r²SCAN predicts that Hf5Al2C3 [R-3m] has a volume per atom of 15.8 Å³ per atom. r²SCAN predicts that TmMoO4Cl [C2/m] has a volume per atom of 16.6 Å³ per atom. r²SCAN+rVV10 predicts that Zr3Pb2B4 [P-3m1] has a volume per atom of 15.3 Å³ per atom. r²SCAN+rVV10 gives Sr4GeTe2 [I-42d] a volume per atom of 33.9 Å³ per atom.